First-principles data

crystal; symmetry; system; method; result
PdRh2S4; I41/amd; neutral S-on-Rh antisite, 28-atom cell; MS-PBEl; DOS within ~0.4 eV of E_F 0.480 states/eV per atom
fluorite-type PtSn₂ (311) surface; -; 5.8 Å film; HSE06; DOS within ~0.2 eV of E_F 0.356 states/eV per atom